## lone Au ad-atom on Ag(100)
transition-state theory on r²SCAN+rVV10 results
remark: this method missed its lab check on barriers
hop frequency per pathway in the easiest direction at 25 °C: 17 s⁻¹
hop frequency per pathway in the easiest direction at 100 °C: 2800 s⁻¹
hop frequency per pathway in the easiest direction at 250 °C: 990000 s⁻¹
hop frequency per pathway in the easiest direction at 400 °C: 2.5e+07 s⁻¹

## Rh [Fm-3m], H-N pair (interstitial H and interstitial N), 108-site supercell, 2.80 Å apart, sharing 2 host neighbours, H beside 6 Rh, N beside 6 Rh
PBEsol on rescaled r²SCAN geometries results
remark: not checked against measurements
binding energy of the complex (positive if association is favoured): -0.036 eV

## β-Si$_{3}$N$_{4}$(0001) terminated with 6.0 NH$_{2}$/nm² and 6.0 NH/nm², etch step (*N)SiF3 + CF4(g) → *N(CF3) + SiF4(g) (CF4 breaking the last Si-N back bond; once the site has reacted with 2 HF; the site also has a dative bond), surface area of 1.50 nm² per cell
ωB97M-V//r²SCAN+rVV10 results
remark: not checked against measurements; the reference surface relaxed to a lower form
adsorption energy before reaction (negative if bound): -0.20 eV
energy change of reaction, separated reactants to products after desorption: -0.27 eV

## the transition state in the aqueous cleavage of the Zr-O bond of Zr(OH)3-OZr(OH)3 (a cluster model of ZrO2) by water, 4 further explicit waters, in pure water, hydrolysis; at this point: Zr-O breaks
ωB97M-V/SMD//B3LYP-D4 results
Zr-O Wiberg bond order (bond to the leaving group): 0.10
IAO charge on the central Zr atom: 1.77 e
IAO atomic charge on the departing O atom: -0.71 e

## atomic F adsorbate on the Mo(100) slab, fluorine coverage of 1.3 nm⁻², most stable position
RPBE on rescaled rev-vdW-DF2 geometries results
remark: the same calculation in rev-vdW-DF2 missed its lab check on pure metals
E$_{ads}$ of F vs. HF(g) − ½ H$_{2}$(g), negative if exothermic: -1.43 eV

## zinc blende AlN with Li on 4.17% of the cation sites and P on 4.17% of the cation sites, stress-free, one quasi-random Al44Li2P2N48 cell
LDA results
remark: the same calculation in HSE06 missed its lab check
computed bandgap (counting any defect levels): 0.96 eV

## m-HfO$_{2}$($\bar{1}$11) fluorinated to 18.3 F atoms/nm², one impact of a neutral 25 eV He atom, along the normal, straight-in line passing 1.14 Å from F (z = +1.0 Å) and 1.30 Å from Hf (z = −0.5 Å), z from the top, slab at 0 K, when the projectile feels its largest force
r2SCAN results
remark: not checked against measurements; one trajectory, not a mean
E$_{pot}$ relative to the resting slab plus the isolated projectile: 16.81 eV

## ferroelectric SBT, point defect Cd$_{\mathrm{Sr}}$
HSE06 results
r$_{min}$(Cd–O), charge state q = 0: 2.31 Å
Cd dopant offset from the lattice site at q = 0: 0.09 Å